Simulation summary

[r²SCAN+rVV10] Ag2 Ba1 Na2 Sb2 [No. 166]: density of states at the Fermi energy including spin-orbit interaction = 0.012 per eV per atom
[r2SCAN meta-GGA] barium monoferrite (BaFe₂S₄): average electron effective mass = 3.00 mₑ
[r2SCAN meta-GGA] Al3 Ir1 Zr2 [No. 166]: Zr 4d projected DOS at the Fermi level (states/eV per Zr atom) = 0.90, Ir 5d projected DOS at the Fermi level (states/eV per Ir atom) = 0.46, Al 3p projected DOS at the Fermi level (states/eV per Al atom) = 0.17
[r2SCAN meta-GGA] La2PtCuGe2 [P-6m2]: NN Cu–Ge separation = 2.48 angstrom, NN Pt–Ge separation = 2.48 angstrom, NN La–Ge separation = 3.26 angstrom